compound	symmetry	case	theory	remark	result
AlMo₃	Pm-3n, no. 223	Cr₃Si-type crystal, [111] tensile test, cell otherwise free to relax	r²SCAN	not checked against measurements	nominal tensile strain at the stress maximum 22.5 %
Co/Si-terminated CoSi₂(110) with one outermost Co atom replaced by Ti	-	-	r²SCAN+rVV10 on rescaled rev-vdW-DF2 geometries	the same calculation in rev-vdW-DF2 missed its lab check on pure metals; reference state: metastable, as the impurity lies lower away from the site	segregation energy E_seg with respect to the same type of site at a depth of 3.8 Å (negative if this site is favoured) -1.87 eV
Ni2Si	Pnma	Ru on Si's site, rich limits set by the pure elements or spontaneous vacancies, ignoring other compounds	optB86b-vdW on r²SCAN geometries	not checked against measurements	dissolution energy of Ru from bulk Ru (Ni-rich) 1.38 eV; dissolution energy of Ru from bulk Ru (Si-rich) 2.99 eV
SiTi	Pnma, no. 62	free-standing 2.93 nm thick (100) film, [010] transport at 300 K, 36 atomic layers, two Ti-terminated surfaces with an as-cut outer Ti–Si interlayer distance of 0.86 Å	RPBE on rescaled r²SCAN geometries	not checked against measurements	conductance per unit width in the ballistic limit (Fermi energy shifted by -0.2 eV) 11.9 G₀/nm; conductance per unit width in the ballistic limit (Fermi energy shifted by -0.1 eV) 9.69 G₀/nm; conductance per unit width in the ballistic limit (Fermi energy shifted by +0.1 eV) 8.29 G₀/nm; conductance per unit width in the ballistic limit (Fermi energy shifted by +0.2 eV) 10.0 G₀/nm
C-type O₃Y₂	-	complex of the H interstitial and an Al-on-Y substitution, charge 0, spin 1/2, on the Y site with 6 O at a mean 2.28 Å, about C1 symmetry, nucleus: O with 4 Y at 2.24 to 2.30 Å and 1 H at 2.45 Å, 2.45 Å from the atom with the most spin	HSE	this charge is never the stable one	oxygen-17 hyperfine interaction tensor eigenvalue closest to zero -3.40 MHz; intermediate-magnitude principal value of the ¹⁷O hyperfine tensor -3.65 MHz; largest-magnitude principal value of the ¹⁷O hyperfine tensor -19.2 MHz; core correction A1c to the ¹⁷O Fermi-contact hyperfine coupling 4.09 MHz
cleavage of the Si–O bond in the Zr silicate model cluster SiF₃-OZr(OH)₃ by aqueous OH⁻	-	3 extra explicit H2O, [etchant] = 1 M, associative pathway	B3LYP-D4/C-PCM	this method missed its lab check; the metal has fewer neighbors than in many solids, so may react far more easily than its film; the metal may hold too few waters; forms with a further bridge, which can be much lower, were left out	Gibbs free energy increase at 25 °C between the two points that define the ωB97M-V barrier 41.8 kJ/mol
rutile O₂Ti	-	Os-on-Ti substitution, charge +1, spin 3/2, about D2h symmetry, nucleus: O with 1 Os at 1.94 Å and 2 Ti at 2.00 to 2.01 Å, 1.94 Å from the atom with the most spin, mean of 4 alike	r²SCAN on HSE06 geometries	in a test radical the isotropic part was over 25% off the all-electron value	Fermi contact hyperfine coupling a_iso of ¹⁷O -6.06 MHz; ¹⁷O dipolar hyperfine coupling T (A∥ = a_iso + 2T) 3.81 MHz
amorphous InGaZnO₄ surface with 6.9 OH groups per nm²	-	band of the O-H stretch of OH bonded to two Zn (one mode per cell) at the reacting site before the step O-H* + MoO2Cl2 → O-MoO2Cl* + HCl, slab model with a cell area of 1.2 nm²	rev-vdW-DF2	such values missed their lab check in r2SCAN+rVV10; one small patch, and a learned potential made the glass	harmonic frequency ω 3507 1/cm
gaseous GaF3(NHMe2)	-	name: (dimethylamine)trifluorogallium	binary-encounter-Bethe (BEB) theory on G0W0 levels//ωB97X-D3(BJ)	not checked against measurements	⟨σ_ion v⟩ for Maxwellian electrons at kT_e = 2 eV 7.1e-17 m³/s; ⟨σ_ion v⟩ for Maxwellian electrons at kT_e = 3 eV 1e-15 m³/s; ⟨σ_ion v⟩ for Maxwellian electrons at kT_e = 5 eV 9.8e-15 m³/s; ⟨σ_ion v⟩ for Maxwellian electrons at kT_e = 10 eV 6.9e-14 m³/s
clean Si₀.₅Ge₀.₅(100)-p(2×2) with buckled dimers	-	C atom (bonded to 3 H and Si; one of 3 alike) of intact adsorbed SiHMe3, surface coverage 0.82 nm⁻²	PBEsol ΔSCF on r²SCAN+rVV10 geometries	not checked against measurements; one random arrangement of the alloy	core-level C 1s binding-energy shift (relative to C bonded to 3 H and Si in gaseous SiHMe3) -0.58 eV
a-Si₂N₂O with coverages of 1.7 nm⁻² for NH₂, 3.4 nm⁻² for OH and 3.4 nm⁻² for NH	-	etch step (*NH)2(*O)Si(OH) + HF(g) + HF(g) → (*NH)2(*O)SiF + HF(g) + H2O(g) (HF replacing OH, with a second HF as the proton's relay), Si site with initial bond lengths Si-O 1.62, 1.66 Å and Si-N 1.70, 1.73 Å, breaking the 1.62 Å bond, 1.18 nm² cell	rev-vdW-DF2//r²SCAN+rVV10	not checked against measurements; its edge-sharing tetrahedra may be unusually reactive; one patch of a glass that a learned potential made; one site of one small amorphous model; the surface is metastable, as it has a lower form	ΔE_rxn with reactants and products at infinite separation -0.25 eV; ΔE_rxn from isolated reactants to adsorbed products (before desorption) -1.01 eV; ΔE_des for removal of both gas-phase products 0.76 eV
Si(111), with one CH3 on each top Si atom	-	Cl atom (in ClF, which has no bond to the surface; bonded to F) of reacted ClF3 (split into ClF (with no bond to the surface), CH3F (with CH3 from the slab, with no bond to the surface) and F (on Si)), coverage 0.87 per nm²	r²SCAN ΔSCF on r²SCAN+rVV10 geometries	other products may be lower; less sure, as electrons probably drifted into a level that the hole pulls down; a charge-transfer final state, so the main line may lie higher	Cl 2p3/2 core-level binding energy (CLBE, from the surface's pre-adsorption vacuum level, aligned to one measured peak) 203.52 eV